First-principles data

Calculations on the gas-phase ion-pair formation e⁻ + BMe2(PH3) → BMe2⁻ + PH3⁺ + e⁻ with ωB97M-V//ωB97X-D3(BJ) (remark: not checked against measurements) yield a 0 K thermochemical threshold energy of 10.65 eV. Calculations on the gas-phase dissociative ionization e⁻ + NiCp2 → NiCp + Cp⁺ + 2 e⁻ with B2GP-PLYP-D3(BJ)//ωB97X-D3(BJ) (remark: not checked against measurements) yield a 0 K thermochemical threshold energy of 11.20 eV. With r2SCAN-D4//ωB97X-D3(BJ), we obtain for the gas-phase dissociative electron attachment e⁻ + Ir(EtCp)2 → Ir(EtCp)⁻ + EtCp (remark: not checked against measurements) a 0 K thermochemical threshold energy of 3.25 eV. Calculations on the gas-phase ion-pair formation e⁻ + AlMe2(SiH3) → AlMe2⁺ + SiH3⁻ + e⁻ with B2GP-PLYP-D3(BJ)//ωB97X-D3(BJ) (remark: not checked against measurements) yield a 0 K thermochemical threshold energy of 7.83 eV.